Calculated properties

Co at the Σ11 (113)[1-10] STGB of Cu (fcc) (taking the place of copper atoms, 1.18 solute atoms per square nanometre) was studied in DFT (PBEsol) (remark: the solute's site lies off the boundary plane), where its Co solute magnetic moment equals 1.26 μ_B.
Co at the Σ7 (21-30)[0001] symmetric tilt grain boundary in hcp Ru (substituting for Ru, 3.28 solute atoms per nm²) was studied in DFT-LDA (remark: the functionals differ on the solute's moment), where its Co solute magnetic moment equals 0.58 μ_B.
Co substituting for Al at the Σ3 (112)[1-10] symmetric tilt grain boundary in CsCl-type RuAl (GB solute coverage = 1.15 atoms nm⁻²) was studied in DFT (PBEsol) (remark: the functionals differ on the solute's moment), where its Co solute magnetic moment equals 0.83 μ_B.